Formula & Case & Method & Remark & Result \\
\hline
isolated neutral Ca–Mo atom pair & collision: head-on, energy: CM frame, electronic state: lowest found & scalar-relativistic ωB97M-V & not checked against measurements & distance of closest approach (at 1 eV) 2.285 Å; distance of closest approach (at 3 eV) 1.867 Å; distance of closest approach (at 10 eV) 1.564 Å; distance of closest approach (at 30 eV) 1.323 Å; distance of closest approach (at 100 eV) 1.043 Å; distance of closest approach (at 300 eV) 0.808 Å \\
an isolated pair of neutral P and Ga atoms & lowest electronic state found, head-on collision, by centre-of-mass energy & scalar-relativistic Hartree-Fock & not checked against measurements & distance of closest approach (at 1 eV) 1.849 Å; distance of closest approach (at 3 eV) 1.722 Å; distance of closest approach (at 10 eV) 1.476 Å; distance of closest approach (at 30 eV) 1.208 Å; distance of closest approach (at 100 eV) 0.914 Å; distance of closest approach (at 300 eV) 0.696 Å \\
isolated neutral Al–K atom pair & collision: head-on, energy: CM frame, electronic state: lowest found & scalar-relativistic CCSD(T) & not checked against measurements & distance of closest approach (at 1000 eV) 0.4238 Å; distance of closest approach (at 3000 eV) 0.2594 Å \\
isolated neutral Se–Cd atom pair & collision: head-on, energy: CM frame, electronic state: lowest found & scalar-relativistic LDA & not checked against measurements & distance of closest approach (at 1 eV) 1.868 Å; distance of closest approach (at 3 eV) 1.774 Å; distance of closest approach (at 10 eV) 1.597 Å; distance of closest approach (at 30 eV) 1.380 Å; distance of closest approach (at 100 eV) 1.121 Å; distance of closest approach (at 300 eV) 0.895 Å \\
isolated neutral Li–Mn atom pair & collision: head-on, energy: CM frame, electronic state: lowest found & scalar-relativistic ωB97M-V & not checked against measurements & distance of closest approach (at 1000 eV) 0.2584 Å; distance of closest approach (at 3000 eV) 0.1469 Å \\
isolated neutral Ne–V atom pair & collision: head-on, energy: CM frame, electronic state: lowest found & scalar-relativistic Hartree-Fock & not checked against measurements & distance of closest approach (at 1 eV) 2.005 Å; distance of closest approach (at 3 eV) 1.653 Å; distance of closest approach (at 10 eV) 1.373 Å; distance of closest approach (at 30 eV) 1.122 Å; distance of closest approach (at 100 eV) 0.817 Å; distance of closest approach (at 300 eV) 0.589 Å \\
isolated neutral Cr–Ag atom pair & collision: head-on, energy: CM frame, electronic state: lowest found & scalar-relativistic MP2 & not checked against measurements & distance of closest approach (at 10 eV) 1.597 Å; distance of closest approach (at 30 eV) 1.336 Å; distance of closest approach (at 100 eV) 1.052 Å; distance of closest approach (at 300 eV) 0.818 Å; distance of closest approach (at 1000 eV) 0.603 Å; distance of closest approach (at 3000 eV) 0.4215 Å \\
isolated neutral Ne–Si atom pair & collision: head-on, energy: CM frame, electronic state: lowest found & scalar-relativistic PBE0 & not checked against measurements & distance of closest approach (at 1000 eV) 0.3415 Å; distance of closest approach (at 3000 eV) 0.2086 Å \\
isolated neutral Xe–Hg atom pair & collision: head-on, energy: CM frame, electronic state: lowest found & scalar-relativistic LDA & not checked against measurements & distance of closest approach (at 1 eV) 2.583 Å; distance of closest approach (at 3 eV) 2.273 Å; distance of closest approach (at 10 eV) 1.921 Å; distance of closest approach (at 30 eV) 1.615 Å; distance of closest approach (at 100 eV) 1.303 Å; distance of closest approach (at 300 eV) 1.044 Å \\
isolated neutral Fe–Te atom pair & collision: head-on, energy: CM frame, electronic state: lowest found & scalar-relativistic r2SCAN & not checked against measurements & distance of closest approach (at 1000 eV) 0.618 Å; distance of closest approach (at 3000 eV) 0.4441 Å \\
isolated neutral Ca–Co atom pair & collision: head-on, energy: CM frame, electronic state: lowest found & scalar-relativistic ωB97M-V & not checked against measurements & distance of closest approach (at 1 eV) 1.915 Å; distance of closest approach (at 3 eV) 1.621 Å; distance of closest approach (at 10 eV) 1.348 Å; distance of closest approach (at 30 eV) 1.138 Å; distance of closest approach (at 100 eV) 0.895 Å; distance of closest approach (at 300 eV) 0.694 Å \\
isolated neutral Cl–As atom pair & collision: head-on, energy: CM frame, electronic state: lowest found & scalar-relativistic Hartree-Fock & not checked against measurements & distance of closest approach (at 1 eV) 1.745 Å; distance of closest approach (at 3 eV) 1.657 Å; distance of closest approach (at 10 eV) 1.489 Å; distance of closest approach (at 30 eV) 1.278 Å; distance of closest approach (at 100 eV) 1.000 Å; distance of closest approach (at 300 eV) 0.737 Å \\
isolated neutral H–W atom pair & collision: head-on, energy: CM frame, electronic state: lowest found & scalar-relativistic PBE0 & not checked against measurements & distance of closest approach (at 300 eV) 0.3687 Å; distance of closest approach (at 1000 eV) 0.2223 Å; distance of closest approach (at 3000 eV) 0.1287 Å \\
isolated neutral Al–Ta atom pair & collision: head-on, energy: CM frame, electronic state: lowest found & scalar-relativistic ωB97M-V & not checked against measurements & distance of closest approach (at 300 eV) 0.778 Å; distance of closest approach (at 1000 eV) 0.550 Å; distance of closest approach (at 3000 eV) 0.3816 Å \\
isolated neutral Hg–Tl atom pair & collision: head-on, energy: CM frame, electronic state: lowest found & scalar-relativistic MP2 & not checked against measurements & distance of closest approach (at 300 eV) 1.071 Å \\
isolated neutral K–Os atom pair & collision: head-on, energy: CM frame, electronic state: lowest found & scalar-relativistic ωB97M-V & not checked against measurements; lacks spin-orbit coupling, which matters here & distance of closest approach (at 1 eV) 2.068 Å; distance of closest approach (at 3 eV) 1.862 Å; distance of closest approach (at 10 eV) 1.593 Å; distance of closest approach (at 30 eV) 1.353 Å; distance of closest approach (at 100 eV) 1.076 Å \\
an isolated pair of neutral Rb and Ir atoms & lowest electronic state found, head-on collision, by centre-of-mass energy & scalar-relativistic CCSD(T) & not checked against measurements & distance of closest approach (at 300 eV) 0.945 Å; distance of closest approach (at 1000 eV) 0.702 Å; distance of closest approach (at 3000 eV) 0.515 Å \\
isolated neutral Ru–Hg atom pair & collision: head-on, energy: CM frame, electronic state: lowest found & scalar-relativistic LDA & not checked against measurements & distance of closest approach (at 1000 eV) 0.742 Å; distance of closest approach (at 3000 eV) 0.544 Å \\
an isolated pair of neutral Ag and Hf atoms & lowest electronic state found, head-on collision, by centre-of-mass energy & scalar-relativistic CCSD(T) & not checked against measurements; lacks spin-orbit coupling, which matters here & distance of closest approach (at 1 eV) 2.067 Å; distance of closest approach (at 3 eV) 1.928 Å; distance of closest approach (at 10 eV) 1.700 Å; distance of closest approach (at 30 eV) 1.457 Å; distance of closest approach (at 100 eV) 1.187 Å \\
isolated neutral Ar–Ta atom pair & collision: head-on, energy: CM frame, electronic state: lowest found & scalar-relativistic LDA & not checked against measurements & distance of closest approach (at 300 eV) 0.830 Å; distance of closest approach (at 1000 eV) 0.594 Å; distance of closest approach (at 3000 eV) 0.4216 Å \\
an isolated pair of neutral Mn and Ag atoms & lowest electronic state found, head-on collision, by centre-of-mass energy & scalar-relativistic CCSD(T) & not checked against measurements & distance of closest approach (at 1 eV) 1.991 Å; distance of closest approach (at 3 eV) 1.842 Å; distance of closest approach (at 10 eV) 1.606 Å; distance of closest approach (at 30 eV) 1.353 Å; distance of closest approach (at 100 eV) 1.058 Å; distance of closest approach (at 300 eV) 0.820 Å \\
isolated neutral Na–Se atom pair & collision: head-on, energy: CM frame, electronic state: lowest found & scalar-relativistic PBE0 & not checked against measurements & distance of closest approach (at 1 eV) 1.841 Å; distance of closest approach (at 3 eV) 1.707 Å; distance of closest approach (at 10 eV) 1.459 Å; distance of closest approach (at 30 eV) 1.170 Å; distance of closest approach (at 100 eV) 0.890 Å; distance of closest approach (at 300 eV) 0.676 Å \\
isolated neutral Zn–Tl atom pair & collision: head-on, energy: CM frame, electronic state: lowest found & scalar-relativistic PBE0 & not checked against measurements & distance of closest approach (at 300 eV) 0.915 Å; distance of closest approach (at 1000 eV) 0.675 Å; distance of closest approach (at 3000 eV) 0.4974 Å \\
isolated neutral Tc–Pd atom pair & collision: head-on, energy: CM frame, electronic state: lowest found & scalar-relativistic PBE0 & not checked against measurements & distance of closest approach (at 1 eV) 1.865 Å; distance of closest approach (at 3 eV) 1.779 Å; distance of closest approach (at 10 eV) 1.603 Å; distance of closest approach (at 30 eV) 1.380 Å; distance of closest approach (at 100 eV) 1.135 Å; distance of closest approach (at 300 eV) 0.914 Å \\